Computed values

zircon-type HoPO4 by HSEsol (remark: the highest of several in any direction) -> longitudinal optical phonon frequency at the Γ point 1222 cm^-1
monoclinic Ga2S3 in Cc by PBE+D3 (remark: the highest of several in any direction) -> longitudinal optical phonon frequency at the Γ point 417 cm^-1; vs measured: Ga2S3 (γ, F-43m): zone-centre LO phonon 10.8 THz (298 K, infrared reflectivity)
rocksalt EuSe by revPBE (remark: the same as its TO mode, since it is a metal in this method) -> longitudinal optical phonon frequency at the Γ point 123 cm^-1; vs measured: zone-centre LO phonon 182 cm⁻¹ (face centered cubic)
honeycomb Na2IrO3 by PBE0 (remark: the highest of several in any direction) -> longitudinal optical phonon frequency at the Γ point 628 cm^-1
anosovite-type Ta3N5 by r2SCAN+D3 (remark: the highest of several in any direction) -> longitudinal optical phonon frequency at the Γ point 964 cm^-1
NdVO4 in I41/amd by HSE06+D3 (remark: the highest of several in any direction) -> longitudinal optical phonon frequency at the Γ point 993 cm^-1
zincochromite (ZnCr2O4) by RPBE (remark: the highest of several) -> longitudinal optical phonon frequency at the Γ point 627 cm^-1
zircon-type YVO4 by r2SCAN+D3 (remark: the highest of several in any direction) -> longitudinal optical phonon frequency at the Γ point 974 cm^-1